Simulation summary

At the LDA level, Al2Cu2STe3 in C2 shows a hole effective mass (harmonic mean over directions) of 0.281 mₑ.
At the PBEsol level, Pd2Sr3Ge4 in C2/m shows a θ_D from the mean sound velocity of 253.5 K.